We ran HSE on tantalum replacing zirconium adjacent to yttrium replacing zirconium in monoclinic ZrO2 (charge +1, spin 1/2, about C1 symmetry, nucleus: Zr with 7 O at 2.03 to 2.34 Å, 2.17 Å from the atom with the most spin) (remark: the isotropic part is numerically unsure by about 3 MHz; the isotropic part lacks core polarization) and found that its isotropic ⁹¹Zr hyperfine coupling a is 11.6 MHz.